Computed values

- ordered W0.5Mo0.5Se2 (P-6m2), evaluated at temperature T = 600 K: r2SCAN+rVV10 median group velocity of heat-carrying phonons along the direction of lowest thermal conductivity 1.4 km s⁻¹, κ-weighted median phonon lifetime for transport along the least conductive direction 51 ps